First-principles data

Compound & Space group & System & Method & Remark & Result \\
\hline
orthorhombic Cu$_{3}$PS$_{4}$ & Pmn2$_{1}$ & $\mathrm{Zn_{Cu}}$, at (0, 0.15, 0), Wyckoff 2a & r2SCAN with HSE06 band edges & - & zero-phonon energy for hole capture at a centre of charge 0 1.69 eV; relaxation energy for hole capture in charge state 0 0.29 eV; mean phonon energy of the q → q + 1 hole-capture transition with q = 0 36 meV; lower-bound Huang-Rhys factor for capture of a hole by the defect with charge 0 8.1; classical hole capture barrier (q = 0) 1.65 eV; emission peak energy for radiative hole capture in charge state 0 1.39 eV \\
YScN2 & P4/mmm & (100) surface, ending in half a plane of YN over ScN & r2SCAN meta-GGA & - & outward relaxation of surface Y atoms relative to the slab center -0.13 Å; outward relaxation of surface N atoms relative to the slab center -0.36 Å \\
hexagonal MnPtGa & P63/mmc & (0001) surface, ending in half a plane of Mn over PtGa & r2SCAN meta-GGA & - & work function 3.76 eV \\
Ge$_{0.625}$Zn$_{0.375}$Se & Pnma & random mixed crystal & HSE06 hybrid DFT & The cell didn't keep the structure that is given, since its atoms moved up to 1.7 Å from their sites and it was strained by 10%, so its values are those of a distorted form; The semilocal gap was 0.05 eV narrower at other k-points than at the end members' valleys, so the gap is too wide by about that & calculated band gap including spin-orbit coupling 1.54 eV \\
cubic MgNi$_{3}$C & Pm$\bar{3}$m & Mg_Ni–Ni_Mg double antisite, charge: 0 & r2SCAN meta-GGA & - & E$_{f}$ (close antisite pair) 1.88 eV \\
cubic SnS$_{2}$ & Fd$\bar{3}$m & $\mathrm{S_{Sn}}$ & r2SCAN with HSE06 band edges & further charges may be stable & unpaired electron count at charge +1 1; unpaired electron count at charge 0 0.00 \\
ScCuAu & I4mm & (110) surface, ending in ScCuAu over ScCuAu & r2SCAN meta-GGA & - & outward relaxation of surface Sc atoms relative to the slab center 0.07 Å; outward relaxation of surface Cu atoms relative to the slab center -0.14 Å; outward relaxation of surface Au atoms relative to the slab center -0.07 Å \\
monoclinic BaGeSiS$_{4}$ & P2$_{1}$/m & $\mathrm{Ga_{Ge}}$, at the defect's most favorable μ limit & r2SCAN+rVV10 with HSE06 band edges & - & formation energy at the VBM for charge state +1 -0.31 eV; formation energy at the VBM for charge state 0 1.52 eV; formation energy at the VBM for charge state -1 3.04 eV \\
hexagonal CaIn$_{2}$P$_{2}$(10$\bar{1}$1) slab & P6$_{3}$/mmc & a half layer of CaIn$_{2}$ termination above In & r2SCAN meta-GGA & - & work function 3.29 eV \\
monoclinic La$_{3}$AgO$_{6}$ & P2/m & $\mathrm{O_{i}}$ & DD-RSH-CAM & further charges may be stable & E(0/2+) - E$_{VBM}$ 1.61 eV; E$_{CBM}$ - E(0/2+) 1.82 eV; E(1−/0) - E$_{VBM}$ 2.59 eV; E$_{CBM}$ - E(1−/0) 0.84 eV; E(2−/1−) - E$_{VBM}$ 2.89 eV; E$_{CBM}$ - E(2−/1−) 0.55 eV \\
triclinic Bi$_{2}$O(SO$_{4}$)$_{2}$(010) slab & P$\bar{1}$ & O termination above a half layer of O, a half layer of O and Bi, from the bulk band edges & HSE06 hybrid DFT & - & conduction band minimum below the vacuum level 3.90 eV \\
monoclinic Cs$_{2}$PaF$_{7}$(20$\bar{1}$) slab & C2/c & F termination above F, from the bulk band edges & HSE06 hybrid DFT & - & VBM depth below vacuum 9.70 eV \\
tetragonal Cu$_{2}$CdGeS$_{4}$(103) slab & I$\bar{4}$2m & S termination above Ge, from the bulk band edges & r2SCAN meta-GGA & - & VBM depth below vacuum 5.33 eV \\
spinel Co$_{3}$O$_{4}$ & - & neutral $\mathrm{V_{Co}}$, 8a site (0.12, 0.12, 0.12), Co-rich conditions & r2SCAN+U & - & change in net magnetisation 1 Bohr magnetons \\
4H-SiC & P6$_{3}$mc & ($\mathrm{Al_{Si}}$–$\mathrm{V_{C}}$) defect complex & HSE06 hybrid DFT & - & total magnetic moment in charge state +1 0 Bohr magnetons; total magnetic moment in charge state 0 1 Bohr magnetons; total magnetic moment in charge state -2 1 Bohr magnetons \\
tetragonal GdMn$_{4}$Al$_{8}$(101) slab & I4/mmm & GdMn$_{2}$Al$_{2}$ termination above Al and, on the other side, Al termination above Al and Mn$_{2}$Al$_{2}$ & r2SCAN meta-GGA & - & average surface energy 1.59 J/m^2; average tensile surface stress (τ$_{11}$ + τ$_{22}$)/2 0.0 N/m \\
MnCoAl2 & P4/mmm & (110) surface, ending in half a plane of MnCo over 2 Al & r2SCAN meta-GGA & - & surface energy per unit area 2.27 J/m^2 \\
tetragonal AgCuAl$_{2}$Se$_{4}$ & I$\bar{4}$2m & $\mathrm{Se_{i}}$, at the defect's most favorable μ limit & r2SCAN with HSE06 band edges & - & formation energy at the VBM for charge state +1 1.31 eV; formation energy at the VBM for charge state 0 1.80 eV; formation energy at the VBM for charge state -1 3.41 eV; formation energy at the VBM for charge state -2 5.14 eV \\
orthorhombic TaRhGe(210) slab & Pnma & Ge termination above Ta & r2SCAN meta-GGA & - & surface energy per unit area 1.99 J/m^2 \\
Mo3Cr2MnB4 & Amm2 & (011) surface, ending in Cr over B, Mo and Mn and, on the other side, ending in B over Mo, Mo, B and Cr & r2SCAN meta-GGA & - & average surface energy 3.25 J/m^2; average tensile surface stress (τ$_{11}$ + τ$_{22}$)/2 3.2 N/m \\
cubic Cs$_{2}$GeCl$_{6}$ & Fm$\bar{3}$m & $\mathrm{S_{Cl}}$ & HSE06 hybrid DFT & further charges may be stable & E(1+/3+) - E$_{VBM}$ 1.05 eV; E$_{CBM}$ - E(1+/3+) 2.42 eV; E(0/1+) - E$_{VBM}$ 2.11 eV; E$_{CBM}$ - E(0/1+) 1.36 eV; E(1−/0) - E$_{VBM}$ 2.69 eV; E$_{CBM}$ - E(1−/0) 0.77 eV \\
triclinic SrBi$_{6}$O$_{4}$(PO$_{4}$)$_{4}$ & P$\bar{1}$ & neutral $\mathrm{V_{O}}$, Wyckoff position 2i (0.32, 0.91, 0.9), O-rich limit & r2SCAN meta-GGA & - & unrelaxed formation energy E$_{f}$ 4.36 eV; change in net magnetisation 0.0 Bohr magnetons \\
orthorhombic BaNb$_{2}$O$_{6}$(001) slab & C222$_{1}$ & Ba$_{2}$O$_{2}$ termination above 3 O, from the bulk band edges & HSE06 hybrid DFT & - & VBM depth below vacuum 5.84 eV \\
orthorhombic TlCuHfS$_{3}$(010) slab & Cmcm & Tl termination above 2 S & r2SCAN meta-GGA & - & outward relaxation of surface Tl atoms relative to the slab center -0.46 Å \\